Q: What does r²SCAN with HSE06 band edges give for the In_Nb defect in monoclinic indium niobate (space group C2/m, #12) (remark: further charges may be stable)?
A: The emission linewidth at room temperature for electron capture by the -1 charge state is 0.66 eV.